Calculated properties

Crystal; Space group; Case; Theory; Remark; Calculated total extent of surface states into the band gap [eV]; Calculated energy by which filled surface states extend into the bandgap [eV]; Calculated in-gap extent of unoccupied surface states below the bulk CBM [eV]
AgBeAlTe3; P21, #4; -; a search for surface states (r2SCAN+rVV10); -; 0.05; 0.00; 0.05
AgGaSi3H2Br3; C2/m, #12; -; a search for surface states (r2SCAN); -; 0.00; 0.00; 0.00
Mg2ZnO3; P-3m1, #164; -; a search for surface states (r2SCAN); -; 0.54; 0.08; 0.47
BeSi4O9; C2, #5; -; a search for surface states (r2SCAN); -; 1.03; 1.03; 0.00
TlGaTe2; C2; -; a search for surface states (r2SCAN); a learned potential puts a cut that couldn't be used 0.13 J/m² lower; 0.12; 0.12; 0.00
AgMgBeAlTe4; Pc, #7; face: (0 1 0); a search for surface states (r2SCAN+rVV10); -; 0.20; 0.20; 0.00
Y2GeO5; C2/c; face: (1 0 -1); a search for surface states (r2SCAN); -; 0.30; 0.28; 0.02
olivine Mg2GeO4; -; -; a search for surface states (r2SCAN); -; 0.17; 0.09; 0.07
Mg3ZnO4; P63/mmc, #194; -; a search for surface states (r2SCAN); -; 0.04; 0.00; 0.04
ZnBe2Se3; Imm2, #44; -; a search for surface states (r2SCAN+rVV10); may differ on a face or cut of like energy; 0.21; 0.00; 0.21
BaSn(BO3)2; R-3, #148; -; a search for surface states (r2SCAN); -; 1.16; 0.71; 0.45
Sr2[B(OH)4](PO4); I-4; -; a search for surface states (r2SCAN); -; 1.03; 0.53; 0.50
RaAg2GeS4; I222, #23; -; a search for surface states (r2SCAN); may differ on a face or cut of like energy; 0.00; 0.00; 0.00
CuBeAl2GeAs3S2; C222; -; a search for surface states (r2SCAN); -; 0.00; 0.00; 0.00
MgZnAl2GeTe3; P21, #4; -; a search for surface states (r2SCAN); -; 0.07; 0.00; 0.07
MgBe4Se2S3; Cmc21, #36; -; a search for surface states (r2SCAN+rVV10); may differ on a face or cut of like energy; 0.14; 0.00; 0.14
ScInO3; R-3; -; a search for surface states (r2SCAN); may differ on a face or cut of like energy; 0.58; 0.33; 0.26
CaGaB3O7; Cmme, #67; -; a search for surface states (r2SCAN); may differ on a face or cut of like energy; 0.89; 0.23; 0.66
Mg3Be8Al6Ge2N16; P-3m1, #164; -; a search for surface states (r2SCAN); -; 0.18; 0.00; 0.18
BeTe; F-43m, #216; -; a search for surface states (r2SCAN+rVV10); -; 0.35; 0.00; 0.35
Be2SeS; R3m, #160; -; a search for surface states (r2SCAN); may differ on a face or cut of like energy; 0.23; 0.00; 0.23
Ba2Ge3SiO10; P21; -; a search for surface states (r2SCAN); may differ on a face or cut of like energy; 0.01; 0.00; 0.01
Mg3PN; Pnma, #62; face: (1 2 1); a search for surface states (r2SCAN); -; 0.44; 0.00; 0.44
AlSb; F-43m, #216; -; a search for surface states (r2SCAN+rVV10); -; 0.55; 0.00; 0.55
InPO4; Pmn21, #31; -; a search for surface states (r2SCAN); -; 0.52; 0.52; 0.00
Be2GaPN4; Pmn21, #31; -; a search for surface states (r2SCAN); -; 0.34; 0.17; 0.17
Ga3AlN4; Cmcm, #63; -; a search for surface states (r2SCAN); -; 0.21; 0.19; 0.02
Sr2CaAl2As2P2; C2/c, #15; -; a search for surface states (r2SCAN); may differ on a face or cut of like energy; 0.00; 0.00; 0.00
MgGeN2; I-42d; -; a search for surface states (r2SCAN+rVV10); may differ on a face or cut of like energy; 0.75; 0.38; 0.37
Al2Ge3O9; P321, #150; face: (1 0 0), atoms: as cut; a search for surface states (r2SCAN); -; 4.40; 1.63; 2.77
MgBe3Te4; Pmn21; -; a search for surface states (r2SCAN+rVV10); may differ on a face or cut of like energy; 0.10; 0.00; 0.10
Zn2Be2Se3S; Pmn21, #31; -; a search for surface states (r2SCAN); may differ on a face or cut of like energy; 0.00; 0.00; 0.00